We ran LDA on MnFeAuC (space group No. 10) (remark: doubtful: it includes the strain energy of another functional's geometry) and found that its mixing enthalpy with respect to R-3m Mn2AuC and R-3m Fe2AuC is -9.565 meV/atom.